Simulation summary

r2SCAN meta-GGA predicts that K2CuC2O6 (#43) has a ΔHf of -1.6 eV per atom.
vdW-DF3-opt2 predicts that Y2NI2F (#49) has a ΔHf of -2.3 eV per atom.
r²SCAN+rVV10 predicts that Se2S6I2 (#8) has a ΔHf of 0.0 eV per atom.
r2SCAN meta-GGA predicts that UCdSr2O6 (#14) has a ΔHf of -3.0 eV per atom.